Calculated properties

| compound | space group | system | theory | elastic strain energy [meV atom⁻¹] | avg. in-plane stress (+ = tension) [GPa] |
|---|---|---|---|---|---|
| Na2Sb2TeSe3 | #6 | (001)-plane biaxial strain: -1% | PBE+D3(BJ) | 1.285 | -0.753 |